Computed values

La3GaO [Pm-3m]
functional: r2SCAN+rVV10
theoretical density: 6.73 g cm⁻³
energy above the lowest-energy combination of other phases: 1 meV atom⁻¹
cohesive energy per atom: 5.27 eV per atom
electronic DOS g(E_F): 0.54 per eV per atom